First-principles data

Crystal  Symmetry  Method  DOS within ~0.2 eV of EF [states/eV per atom]
Sn6CuTe2  P-62m, no. 189  SG4  0.477